Calculated properties

At the PBE0-D3(BJ)/SMD//B3LYP-D4 level, the aqueous cleavage of the Si-Si bond of Si(OH)3-SiH2F (a cluster model of silicon) by HF2⁻ (3 further explicit waters, etchant at 1 mol/L, associative path) (remark: this method missed its lab check) shows a Gibbs energy of the product complex relative to the separated reactants (25 °C) of -100.2 kJ/mol. At the r2SCAN-D4/SMD//B3LYP-D4 level, the aqueous cleavage of the Si-N bond of Si(OSi(OH)3)(OH)2-NHSiH3 (a cluster model of nitride with silica on it) by F⁻ with NH4⁺ (reactants plus 3 explicit H2O, preformed etchant complex conc. 1 M, associative mechanism) (remark: this method missed its lab check) shows a Gibbs energy of the product complex relative to the separated reactants (25 °C) of -26.8 kJ/mol. According to ωB97M-V/C-PCM//B3LYP-D4, Si–N bond cleavage in Si(NHSiH3)(OH)2-NHSiH3 (a silicon nitride cluster model) by HF2⁻ with NH4⁺ in aqueous solution (reactants plus 3 explicit H2O, preformed etchant complex conc. 1 M, associative mechanism) (remark: this method missed its lab check) has a Gibbs energy of the product complex relative to the separated reactants (25 °C) of -20.1 kJ/mol. At the PBE0-D3(BJ)/SMD//B3LYP-D4 level, the Si–C bond-breaking reaction of SiF3-CH2Si(OH)3 (a cluster modeling SiC or SiCO) with HF2⁻ in water (3 additional explicit water molecules, 1 M etchant, associative mechanism) (remark: this method missed its lab check) shows a Gibbs energy of the product complex relative to the separated reactants (25 °C) of -120.0 kJ/mol. At the ωB97M-V/C-PCM//B3LYP-D4 level, the Si-Si bond rupture of SiH2-Si under attack by F⁻ (with NH4⁺) in aqueous solution, on an edge of a ten-atom cage of silicon with H caps, as on a (100) face (cluster model) (reactants plus 3 explicit H2O, preformed etchant complex conc. 1 M, associative mechanism) (remark: this method missed its lab check) shows a Gibbs energy of the product complex relative to the separated reactants (25 °C) of -14.4 kJ/mol. According to r2SCAN-D4/SMD//B3LYP-D4, the aqueous cleavage of the Zr-O bond of Zr(OH)F2-OZr(OH)3 (a cluster model of ZrO2) by F⁻ (3 further explicit waters, etchant at 1 mol/L, a path on which the metal first binds the new group) (remark: this method missed its lab check; includes the metal's uptake of water; the metal may hold too few waters; forms with a further bridge, which can be much lower, were left out) has a Gibbs energy of the product complex relative to the separated reactants (25 °C) of -86.5 kJ/mol. At the ωB97M-V/SMD//B3LYP-D4 level, hydrolysis of the In–Sb bond in the InSb cluster model InCl2(H2O)-SbH2 by H2O in aqueous solution (extra explicit H2O: 3, medium: pure water, reaction: hydrolysis) (remark: this method missed its lab check; includes the metal's uptake of water; the metal may hold too few waters) shows a Gibbs energy of the product complex relative to the separated reactants (25 °C) of 56.8 kJ/mol. At the PBE0-D3(BJ)/SMD//B3LYP-D4 level, cleavage of the Si-C bond in SiF3-C2H5 by aqueous HF2⁻, a cluster model for as-deposited and plasma-treated low-k dielectrics (3 additional explicit water molecules, 1 M etchant, associative mechanism) (remark: this method missed its lab check) shows a Gibbs energy of the product complex relative to the separated reactants (25 °C) of -86.8 kJ/mol. At the LC-ωPBE-D3(BJ)/SMD//B3LYP-D4 level, the breaking of the silicon–silicon bond in SiF3-SiF3 (a molecular model of silicon) by the OH⁻ ion in water (3 additional explicit water molecules, 1 M etchant, associative mechanism) (remark: this method missed its lab check) shows a Gibbs energy of the product complex relative to the separated reactants (25 °C) of -202.7 kJ/mol. According to ωB97M-V/C-PCM//B3LYP-D4, the cleavage of the Si–O bond in the cluster model Si(NH2)(OH)2–OSiH3 of silicon oxynitride by HF with HCl in water (reactants plus 3 explicit H2O, preformed etchant complex conc. 1 M, associative mechanism) (remark: this method missed its lab check) has a Gibbs energy of the product complex relative to the separated reactants (25 °C) of -35.8 kJ/mol. According to ωB97M-V/C-PCM//B3LYP-D4, the aqueous cleavage of the Si-O bond of Si(OH)2F-OSi(OH)3 (a cluster model of SiO2) by acid hydrolysis with H3O⁺ (4 further explicit waters, etchant at 1 mol/L, associative path) (remark: this method missed its lab check; probably too high, as the hydronium must stay beside the bond) has a Gibbs energy of the product complex relative to the separated reactants (25 °C) of 47.0 kJ/mol. At the PBE0-D3(BJ)/SMD//B3LYP-D4 level, the aqueous cleavage of the Si-O bond of Si(OSiH3)(OH)2-OH (a cluster model of SiO2) by F⁻ with NH4⁺ (3 further explicit waters, etchant at 1 mol/L, its parts already together, associative path) (remark: this method missed its lab check) shows a Gibbs energy of the product complex relative to the separated reactants (25 °C) of 12.1 kJ/mol.